orthorhombic potassium lutetium double molybdate (KLuMo2O8) in Pbcn | r2SCAN meta-GGA | distance to the next valence band 0.00 eV
trigonal Cd2BaAsP in P3m1 | r2SCAN+rVV10 | distance to the next valence band 0.00 eV
monoclinic AcLiTeO5 in C2/c | r2SCAN meta-GGA | distance to the next valence band 0.11 eV
orthorhombic ordered Sr0.5Ca1.5Ge in Pmc21 | r2SCAN meta-GGA | distance to the next valence band 0.04 eV